{"formula": "W2CuGaAl4", "sg": "P-4m2, #115", "case": "species: O2", "xc": "r²SCAN", "exothermicity of the O2 uptake reaction [eV per molecule]": 10.67, "first-step gravimetric O2 capacity [%]": 11.7}
{"formula": "YBi", "sg": "P-6m2, #187", "case": "species: O2", "xc": "r²SCAN", "exothermicity of the O2 uptake reaction [eV per molecule]": 10.23, "first-step gravimetric O2 capacity [%]": 5.4}